DFT results

| Crystal | Symmetry | Functional | Formation energy per atom [eV/atom] |
|---|---|---|---|
| Sr2CuInO3S | P4/nmm | MACE-MPA-0 (machine-learned potential) | -1.90 |